Computed values

r2SCAN gives Si-site In (InSi) in 4H-silicon carbide (at the 2b Wyckoff position with 4 C nearest neighbours, average distance 1.89 Å) a r_min(In–C), charge state q = -1 of 2.11 Å and an indium displacement from the lattice site in the -1 charge state of 0.01 Å.